First-principles data

r2SCAN+rVV10 run on Ge2Te3 in #163 finished: net magnetization = 0.00 μB/atom
r2SCAN+D4 run on GaGeTe in R-3m finished: net magnetization = 0.00 μB/atom
DFT-HSE06 run on Sr2CaB2O6 in #12 finished: net magnetization = 0.00 μB/atom
DFT-r2SCAN run on CuCaGe3 in #10 finished: net magnetization = 0.00 μB/atom
DFT-r2SCAN run on Ga2Mg2SrN4 in #83 finished: net magnetization = 0.00 μB/atom
DFT-HSE06 run on Ba5Zn2(BO3)4F2 in C2/c finished: net magnetization = 0.00 μB/atom
DFT (LDA) run on CaHfB2O6 in #148 finished: net magnetization = 0.00 μB/atom
DFT-HSE06 run on TiBe8Si7As4P12 in P1 finished: net magnetization = 0.00 μB/atom
DFT-HSE06 run on ScLa15Ba8O32 in #166 finished: net magnetization = 0.00 μB/atom
r2SCAN+rVV10 run on wurtz-kesterite ZnAg2SiS4 finished: net magnetization = 0.00 μB/atom
DFT-r2SCAN run on zinc tetracyanoplatinate in #132 finished: net magnetization = 0.00 μB/atom
DFT-HSE06 run on calcium tantalum oxynitride in #26 finished: net magnetization = 0.00 μB/atom
r2SCAN+U+rVV10 run on SnMn7Ba16I48 in #2 (remark: the magnetic order is undecided) finished: net magnetization = 0.07 μB/atom
r2SCAN+U run on Co7PbB16O32 in #5 finished: net magnetization = 0.05 μB/atom
DFT-r2SCAN run on Ti3SiN in #123 finished: net magnetization = 0.05 μB/atom
r2SCAN+rVV10 run on Ga2Sr2O5 in #61 finished: net magnetization = 0.00 μB/atom
DFT-r2SCAN run on W3Ta2HfN3 in #59 finished: net magnetization = 0.00 μB/atom
DFT-HSE06 run on ordered Ta0.5Nb0.5O2 in #15 finished: net magnetization = 0.00 μB/atom
PBE0 run on WHf7Ba16O32 in #123 (remark: the magnetic order is undecided) finished: net magnetization = 0.04 μB/atom
B3LYP run on ordered In0.5Ga1.5O3 in #8 finished: net magnetization = 0.00 μB/atom
DFT-r2SCAN run on Nb7Rh in R-3m finished: net magnetization = 0.00 μB/atom
r2SCAN+rVV10 run on defect chalcopyrite zinc thiogallate finished: net magnetization = 0.00 μB/atom
r2SCAN+rVV10 run on RhMn2 in #63 finished: net magnetization = 0.00 μB/atom
DFT-r2SCAN run on tetragonal pentavanadium trisilicide finished: net magnetization = 0.00 μB/atom